First-principles data

PET-OMat-S (machine-learned potential) run on Y3PdNiCuAl3 (P-6) finished: volume = 19.2 Å³ per atom